At the DFT-HSE06 level, a (0 0 1)-oriented Ni2SnAs surface (Pmmn, No. 59) (film thickness 19.5 Å) shows an E_vac − EF of 4.4 eV. At the v2-sregTM level, a (1 1 0)-oriented CsCl-type ThSb surface (film thickness 13.5 Å) shows an E_vac − EF of 3.6 eV. At the optB88-vdW level, the (11-20) surface of HfTiInN (P-3m1) (7.9 Å film) shows an E_vac − EF of 3.7 eV. At the vdW-DF-cx level, a (1 0 1)-oriented RhCu4Zn5 surface (P4/mmm, No. 123) (film thickness 8.7 Å) shows an E_vac − EF of 4.0 eV. At the DFT-r2SCAN level, a (1 0 0)-oriented La2Rh2Pd surface (P4/mbm, No. 127) (film thickness 3.7 Å) shows an E_vac − EF of 2.8 eV. At the BEEF-vdW level, the (111) surface of α′-Ag3In (Pm-3m) (4.8 Å film) shows an E_vac − EF of 4.4 eV. At the DFT-r2SCAN level, a (11-20)-oriented Ti2Ir3Sn2 surface (R3m, No. 160) (film thickness 6.6 Å) shows an E_vac − EF of 4.3 eV. At the r2SCAN+SOC level, the (110) surface of La3Ag4Sn2Ge2 (C2/m) (12.9 Å film) shows an E_vac − EF of 3.5 eV. At the DFT-PBEsol level, a (1 0 1)-oriented Nb5WMn4 surface (P4/mmm, No. 123) (film thickness 9.0 Å) shows an E_vac − EF of 4.2 eV. At the DFT-r2SCAN level, a (1 0 0)-oriented Cu2Ru3O8 surface (C2/m, No. 12) (film thickness 9.4 Å) shows an E_vac − EF of 5.4 eV. According to r2SCAN+rVV10, a (0 0 1)-oriented RuAl12 surface (Im-3, No. 204) (film thickness 3.7 Å) has an E_vac − EF of 4.1 eV. According to DFT-PBEsol, the (110) surface of Ta3Mo4Cr (P4/mmm) (6.7 Å film) has an E_vac − EF of 4.8 eV. According to SOGGA, a (1 0 0)-oriented BaSrMg2Bi4 surface (I4mm, No. 107) (film thickness 11.6 Å) has an E_vac − EF of 3.6 eV. According to DFT (LDA), the (001) surface of Mg2Au3Ag4 (C2/m) (8.1 Å film) has an E_vac − EF of 4.9 eV. According to DFT-r2SCAN, the (110) surface of Sc5Ru4In (P4/mmm) (4.5 Å film) has an E_vac − EF of 3.5 eV. According to DFT (LDA), a (010) film of CrIrNi (≈8-Å-thick layer, indices in the ordered crystal's lattice basis) has an E_vac − EF of 5.4 eV. At the DFT (LDA) level, a (10-10) film of Nb6CN2 (≈9-Å-thick layer, indices in the ordered crystal's lattice basis) shows an E_vac − EF of 3.9 eV. At the DFT-r2SCAN level, a (11-20)-oriented Mo4C3 surface (R3m, No. 160) (film thickness 6.0 Å) shows an E_vac − EF of 4.2 eV. According to HSEsol, a (0 1 0)-oriented WMo2Ge6 surface (Immm, No. 71) (film thickness 4.1 Å) has an E_vac − EF of 4.6 eV. At the DFT-PBEsol level, a (1 1 0)-oriented MnFe3Ni2 surface (P4mm, No. 99) (film thickness 4.0 Å) shows an E_vac − EF of 4.8 eV. According to HSE12s, a (1 0 0)-oriented Ta4Ga2N surface (Pbam, No. 55) (film thickness 7.2 Å) has an E_vac − EF of 4.4 eV. According to DFT-HSE06, a (0 0 1)-oriented Zr6NO2 surface (Pnnm, No. 58) (film thickness 19.4 Å) has an E_vac − EF of 2.8 eV. According to DFT-r2SCAN, the (11-20) surface of InBiO2 (R-3m) (8.4 Å film) has an E_vac − EF of 3.9 eV. At the r2SCAN+SOC level, a (0 1 0)-oriented TiTa2Mo surface (Immm, No. 71) (film thickness 9.2 Å) shows an E_vac − EF of 4.8 eV.